Cs3Hg2CdF9 (space group P-3m1) by r2SCAN shifted to the HSE06 gap -> onset of direct absorption at 1 per μm 5.09 eV, computed onset above band gap 1.89 eV, onset of direct absorption at 10 per μm 5.55 eV, direct absorption at 589 nm 0.00 per μm, efficiency of an ideal solar cell 0.5 μm thick by direct absorption 0.3 %
Ti2(SO4)3 (space group P-1) by r2SCAN+U shifted to the HSE06 gap -> onset of direct absorption at 1 per μm 3.07 eV, computed onset above band gap 0.18 eV, onset of direct absorption at 10 per μm 5.57 eV, direct absorption at 589 nm 0.00 per μm, efficiency of an ideal solar cell 0.5 μm thick by direct absorption 3.2 %
lithium tin vanadium oxide (Li<sub>4</sub>SnVO<sub>6</sub>) (space group C2) by r2SCAN+U shifted to the HSE06 gap -> onset of direct absorption at 1 per μm 3.03 eV, computed onset above band gap 0.11 eV, onset of direct absorption at 10 per μm 3.14 eV, direct absorption at 589 nm 0.00 per μm, efficiency of an ideal solar cell 0.5 μm thick by direct absorption 3.0 %
RbFeCrF6 (space group C2) by r2SCAN+U shifted to the HSE06 gap -> onset of direct absorption at 1 per μm 4.34 eV, computed onset above band gap 0.83 eV, onset of direct absorption at 10 per μm 7.77 eV, direct absorption at 589 nm 0.00 per μm, efficiency of an ideal solar cell 0.5 μm thick by direct absorption 0.0 %